First-principles data

the combined attack of HF and H3O⁺ on a GeCl3-OGeH3 cluster representing GeO2 with Ge–O bond rupture in aqueous medium (associative reaction path, 1 M etchant as a preformed complex, 3 added explicit waters) was studied in r2SCAN-D4/SMD//B3LYP-D4 (remark: this method missed its lab check), where its Gibbs energy barrier at 25 °C (largest rise from the reactants or any minimum reached first) equals 47.2 kJ/mol and its log10 of the Eyring rate per bond in s⁻¹ (25 °C, 1 mol/L of preassociated etchant) equals 4.5.